First-principles data

compound	system	method	remark	result
polar-oriented GaN with SiO$_{2}$ overlayers	Ga atom (bonded to 2 N at 1.95 to 1.98 Å and 1 Si at 2.44 Å; 2.3 Å from the defect's centre; 0.3 Å into the GaN from the interface at the Ga face (0001) of GaN) at an N vacancy (charge +1; 1.3 Å into the GaN from the interface at the Ga face (0001) of GaN) in a stack	r²SCAN ΔSCF on HSE06 geometries	atoms' shifts narrowly missed their lab check; one small model of the interface; atoms move off their sites	Ga 2p binding energy shift referenced to the average in the interior of defect-free GaN 0.79 eV
amorphous 1:4:1 indium-gallium-zinc oxide	Ga atom (neighbours O at 1.82, 1.86, 1.87 and 1.91 Å; nearest metal In at 3.16 Å; 2.28 Å from the defect) at an O vacancy (charge +2; the missing O was bonded to 2 Ga and 1 Zn; nearest metals Zn at 2.0 Å, Ga at 2.3 Å, Ga at 2.6 Å, In at 3.0 Å and Ga at 3.7 Å)	HSE06 ΔSCF on r²SCAN geometries	not checked against measurements; a learned potential made the glass; includes a lasting rearrangement of the glass; without the cell's charged background, about 0.2 eV higher per unit of positive charge	ΔE$_{B}$(Ga 2p) with respect to the pristine-film Ga average -0.33 eV
amorphous Ga-Zn mixed oxide with a molar Ga-to-Zn ratio of 5:1	Ga atom (with a share of the trapped electrons; neighbours O at 1.86, 1.94, 1.97 and 2.02 Å; nearest metal Ga at 2.60 Å; 1.61 Å from the defect) at an O vacancy (charge 0; the missing O was bonded to 3 Ga; nearest metals Ga at 1.4 Å, Ga at 1.6 Å, Ga at 2.0 Å, Ga at 2.8 Å and Zn at 3.1 Å)	r²SCAN ΔSCF	not checked against measurements; a learned potential made the glass	ΔE$_{B}$(Ga 2p) with respect to the pristine-film Ga average -0.53 eV
amorphous Ga-Zn mixed oxide with a molar Ga-to-Zn ratio of 1:1	Ga atom (neighbours O at 1.83, 1.87, 1.88 and 2.03 Å; nearest metal Zn at 2.89 Å; 2.4 Å from the defect) at interstitial H (charge +1; as a hydroxyl; nearest metals Ga at 2.4 Å, Ga at 2.4 Å, Zn at 2.5 Å, Zn at 2.6 Å and Zn at 2.9 Å)	HSE06 ΔSCF on r²SCAN geometries	not checked against measurements; a learned potential made the glass; without the cell's charged background, about 0.2 eV higher per unit of positive charge	ΔE$_{B}$(Ga 2p) with respect to the pristine-film Ga average 0.66 eV